bare Ru(0001) slab, reaction AlMe3 → AlMe2* + Me* (AlMe3 = trimethylaluminium) at a full inhibitor layer of acetic acid (bound by AcOH → C2H3O2* + ½ H2; 7.6 per nm²), less one molecule per cell,, supercell area 1.57 nm², p_gas = 10 Pa
functional: transition-state theory on optB88-vdW//r2SCAN+rVV10
remark: not checked against measurements; from a constrained structure, not a true saddle; the product can fall back, so it assumes a further step that takes 1 s; the top may be a constrained point on the way into the layer; with estimated vibrations
log10 of the site-normalized net reaction rate in s⁻¹ at 150 °C, with competing channels neglected: 2.9
log10 of the site-normalized net reaction rate in s⁻¹ at 250 °C, with competing channels neglected: 0.7
log10 of the site-normalized net reaction rate in s⁻¹ at 350 °C, with competing channels neglected: -1.7